Computed values

Task: estimate the PET-OMat-S (machine-learned potential) result for ordered HgS0.6Te0.4 (Imm2, #44) (remark: without LO-TO splitting).
Answer: highest zone-center phonon frequency 246 cm-1

Q: What does HISS give for Pd3Ge (palladium germanide) (Pm-3m, #221) (remark: without LO-TO splitting)?
A: The highest zone-center phonon frequency is 230 cm-1.

Q: What does PET-OMat-S+D3(BJ) (machine-learned potential) give for RbKSb2S4 (C2) (+1.6% biaxial strain in the (001) plane, other dimensions held) (remark: without LO-TO splitting)?
A: The highest zone-center phonon frequency is 327 cm-1.

Q: What does PBEsol give for the Ni-Ag-Sn compound Ni2AgSn (Cmcm, #63) (remark: without LO-TO splitting)?
A: The highest zone-center phonon frequency is 237 cm-1.

Q: What does PET-MAD-S 1.6 (machine-learned potential) give for Pb3ZnSTe3 (R3m, #160) (remark: doubtful: this method may have relaxed the cell to another structure than the given one; without LO-TO splitting)?
A: The highest zone-center phonon frequency is 198 cm-1.

Task: estimate the r2SCAN result for ordered Mg0.5Cd0.5Se (P-4m2, #115) (remark: without LO-TO splitting).
Answer: highest zone-center phonon frequency 314 cm-1

Task: estimate the HSE06 result for Ca2Rh3As (calcium rhodium arsenide) (R-3m, #166) (+1% biaxial strain in the (0001) plane, other dimensions held) (remark: without LO-TO splitting).
Answer: highest zone-center phonon frequency 254 cm-1

Task: estimate the r2SCAN result for Cu3Au-type Pt3Ti (remark: without LO-TO splitting).
Answer: highest zone-center phonon frequency 172 cm-1

Task: estimate the r2SCAN result for Ag3BiTe4 (I-42m) (remark: without LO-TO splitting).
Answer: highest zone-center phonon frequency 139 cm-1

Q: What does HSE06 give for Hf2C (hafnium carbide) (P-3m1, #164) (remark: without LO-TO splitting)?
A: The highest zone-center phonon frequency is 584 cm-1.

Q: What does PET-OMAD-S+D3(BJ) (machine-learned potential) give for Ca2MgSbBi (Cmc21, #36) (remark: without LO-TO splitting)?
A: The highest zone-center phonon frequency is 277 cm-1.

Task: estimate the HISS result for the Zr-Nb-Ru compound ZrNbRu (I4mm, #107) (remark: without LO-TO splitting).
Answer: highest zone-center phonon frequency 287 cm-1

Q: What does r2SCAN give for GaAl5P3As3 (P3m1, #156) (remark: without LO-TO splitting)?
A: The highest zone-center phonon frequency is 459 cm-1.

Task: estimate the SevenNet-l3i5 (machine-learned potential) result for In4N2PSb (Cm, #8) (remark: without LO-TO splitting).
Answer: highest zone-center phonon frequency 401 cm-1

Q: What does PBEsol give for PdSiGe (Pmn21) (remark: without LO-TO splitting)?
A: The highest zone-center phonon frequency is 380 cm-1.

Q: What does MACE-MPA-0 (machine-learned potential) give for Zr2Ni2GeSi (P4mm, #99) (remark: without LO-TO splitting)?
A: The highest zone-center phonon frequency is 334 cm-1.

Task: estimate the r2SCAN result for Nb2MoCo (P4/mmm) (+3.6% uniaxial strain along [001], other dimensions held) (remark: without LO-TO splitting).
Answer: highest zone-center phonon frequency 234 cm-1

Q: What does SevenNet-l3i5 (machine-learned potential) give for Ag2Ga2STe3 (C2, #5) (at 1.5 GPa) (remark: without LO-TO splitting)?
A: The highest zone-center phonon frequency is 300 cm-1.

Task: estimate the rVV10 result for WTlOBr4 (C2/m, #12) (+1.6% biaxial strain in the (100) plane, other dimensions held) (remark: without LO-TO splitting).
Answer: highest zone-center phonon frequency 386 cm-1

Q: What does PBEsol give for Si2Ge3C (Imm2, #44) (remark: without LO-TO splitting)?
A: The highest zone-center phonon frequency is 644 cm-1.

Task: estimate the rev-vdW-DF2 result for ordered Mg0.5Cd0.5S (P4/mmm, #123) (remark: without LO-TO splitting).
Answer: highest zone-center phonon frequency 273 cm-1

Q: What does r2SCAN give for AgAu2TeSe3I (Cm, #8) (+3% uniaxial strain along [001], other dimensions held) (remark: without LO-TO splitting)?
A: The highest zone-center phonon frequency is 215 cm-1.

Task: estimate the r2SCAN result for KBeN (potassium beryllium nitride) (Cmce, #64) (remark: without LO-TO splitting).
Answer: highest zone-center phonon frequency 886 cm-1

Q: What does PET-MAD-S 1.6 (machine-learned potential) give for WC-type molybdenum mononitride (remark: without LO-TO splitting)?
A: The highest zone-center phonon frequency is 392 cm-1.